Calculated properties

- SmNdGeBr2 (P3m1, no. 156): r2SCAN+rVV10 formation energy -1.7 eV per atom
- Al9Ga2La3 (Immm, no. 71): r2SCAN meta-GGA mean Bader basin volume (La) 23.1 Å³, mean Bader basin volume (Ga) 23.6 Å³, mean Bader basin volume (Al) 19.7 Å³
- ScY2LaS6 (R3, no. 146): r2SCAN+rVV10 electron density of states mass 5.3 m_e, effective density of conduction states at 300 K 3e+20 per cm³, distance to the next conduction band 0.06 eV, hole mass 1.9 m_e, hole density of states mass 2.0 m_e, effective density of valence states at 300 K 6.9e+19 per cm³
- TaRu3Ba4O12 (R-3m, no. 166), 99Ru Mössbauer resonance: r2SCAN meta-GGA mean isomer shift against Ru metal -0.36 mm/s
- ludlamite Fe3(PO4)2·4H2O: r2SCAN+U shear modulus 32.9 GPa, Young's modulus 85.6 GPa, Poisson ratio 0.30, density 3.17 g/cm³, hydrostatic bulk modulus 68.0 GPa, universal anisotropy index 0.49; vs observed: density = 3.19 g/cm³ (ludlamite)
- Rb2UI6 (P21/c): r2SCAN+U sizes of spin moments (with spin-orbit coupling, U) 1.97 μB
- BeBaAsH (P4/nmm, no. 129): r2SCAN meta-GGA shear modulus 34.0 GPa, Young's modulus 83.9 GPa, Poisson ratio 0.23, density 4.77 g/cm³, hydrostatic bulk modulus 52.5 GPa, universal anisotropy index 0.23
- SnFe2Cl8 (C2/m, no. 12): r2SCAN+U+rVV10 shifted to the HSE06 gap refractive index at long wavelengths 2.00, electronic permittivity 3.99, refractive index at 589 nm 2.21, birefringence at long wavelengths 0.261, birefringence at 589 nm 0.531, onset of direct absorption at 1 per μm 2.45 eV
- Mg2Rh6N (Fm-3m): r2SCAN meta-GGA wavelength (dip in reflectance) 420 nm, reflectance (dip in reflectance) 45 %
- Zn10Au2Ca (Fmmm, no. 69): r2SCAN meta-GGA colour CIELAB (L*) 88, colour CIELAB (a*) 1, colour CIELAB (b*) 5, colour CIELAB (C*) 5
- TiPt7Si2 (I4/mmm): r2SCAN meta-GGA states at the Fermi level 0.25 per eV per atom
- NaMo2O13P3 (P-1, no. 2): r2SCAN+U energy above hull 6 meV/atom, density 3.37 g/cm³
- CdHg2TeSe2 (Cmc21, no. 36): GW (G0W0@HSE06) calculated least direct gap 0.58 eV, quasiparticle weight at valence top 0.73, quasiparticle weight at conduction bottom 0.75
- Al4Ag2Mg3 (C2/m, no. 12): r2SCAN meta-GGA interband ε2 (0.5 eV) 118, interband ε2 (0.75 eV) 107, interband ε2 (1 eV) 76, interband ε2 (1.25 eV) 58, interband ε2 (1.5 eV) 39, interband ε2 (2 eV) 22
- TcFr2Br6 (Fm-3m, no. 225): r2SCAN+rVV10 electron density of states mass 3.1 m_e, effective density of conduction states at 300 K 1.4e+20 per cm³, distance to the next conduction band of its spin 0.07 eV, hole mass 4.0 m_e, hole density of states mass 5.1 m_e, effective density of valence states at 300 K 2.9e+20 per cm³
- Rh4Fe3V (Pmma, no. 51): r2SCAN meta-GGA magnetisation 1.23 T, spin polarisation at Fermi level -73 %